crystal; symmetry; theory; mixing energy relative to RbTlI2 and KTlI2 in the R-3m structure [meV per atom]
KRb2Tl3I6; C2/m, no. 12; hybrid DFT (HSE06); 0.799